[r²SCAN] Dy2MgSi2 (space group P4/mbm): volumetric mass density = 6.25 g/cm³, energy relative to competing phases = -53 meV/atom, N(EF) = 0.29 per eV per atom
[G0W0 from r²SCAN (with r²SCAN's spin-orbit coupling added)] ZnIn2SnO6 (space group R3): calculated minimum direct band gap (G0W0+SOC) = 3.36 eV, lowest direct bandgap relative to the fundamental bandgap (one-shot GW with spin-orbit interaction) = 0.05 eV
[r²SCAN+U] SrLaFeSnO6 (space group Pc), neutral O vacancy: net moment change per monovacancy (ΔM_vac) = 0.00 μB
[r²SCAN] ZnCr2O4 (space group Fd-3m): formation energy per atom = -2.28 eV atom⁻¹; vs measured: formation enthalpy = -1554 kJ/mol (298 K)
[r²SCAN+rVV10] monoclinic PtNb2Te6 (space group C2/m): shear modulus G = 17 GPa, E-modulus = 43 GPa
[r²SCAN] Zr4CuC2N (space group R-3m), neutral N vacancy: net moment change per monovacancy (ΔM_vac) = 0.00 μB
[r²SCAN+rVV10] (101)-oriented monoclinic Cd2Mg2Te3Se surface (space group C2): IP = 5.94 eV
[r²SCAN] (100)-oriented tetragonal ScLiO2 surface (space group I4_1/amd): surface formation energy = 1.05 J/m²
[r²SCAN+rVV10] Gd3YO6 (space group Ia-3): formation energy per atom = -3.81 eV atom⁻¹
[r²SCAN] rhombohedral Fe8MnZr3 (space group R3m): Wulff shape elongation = 1, flatness of the equilibrium crystal habit = 1, percentage of total facet area from the dominant form in the equilibrium morphology = 29 %, weighted surface energy of the Wulff shape = 2.37 J/m², formation energy of a 5 nm nanoparticle = 0.086 eV atom⁻¹, equilibrium crystal shape (ECS) sphericity Ψ = 0.98
[r²SCAN] CoPd8 (space group I4/mmm): shear modulus G = 65 GPa, E-modulus = 174 GPa
[r²SCAN+rVV10] monoclinic Ba2O2F2 (space group C2/m): average electron effective mass = 0.92 m₀
[r²SCAN] NiPd3 (space group I4/mmm): largest local moment = 1.11 μB, μ_0M_s = 0.40 T, magnitude of the spin polarization at the Fermi level = 75 %, energy by which FM order is favored over the best competing order = 33 meV per magnetic atom
[r²SCAN+rVV10] monoclinic Ge2AsTe4 (space group C2/m): mean atomic volume = 28.0 Å3/atom
[r²SCAN+U] triclinic Ni8TlB15O32 (space group P1): net spin moment = 0.00 Bohr magnetons per atom
[r²SCAN] tetragonal Ru3MnTi4 (space group P4/mmm): formation energy per atom = -0.66 eV atom⁻¹